Formula, System, Method, Remark, Intensity-weighted band center in the harmonic approximation [1/cm]
α-cristobalite SiO2(101) with 4.9 single silanols per nm², "band of the C-O stretch of O bonded to C and Hf (mixed with the rock of CH3 bonded to C; the lower in wavenumber of 2 such; 2 modes per cell) at the reacting site after the step O-H* + Hf(OiPr)4 → O-Hf(OiPr)3* + iPrOH, 1.6 nm² cell", r2SCAN+rVV10, such values missed their lab check in r2SCAN+rVV10; the product may have lower forms, 1003